DFT results

According to r²SCAN, HfZrTiNi4AsP3 (Pm) has a formation energy of -1.00 eV/atom.
According to r2SCAN-L, AuCu4 (I4/m) (remark: doubtful: it includes the strain energy of another functional's geometry) has a formation energy of 0.00 eV/atom.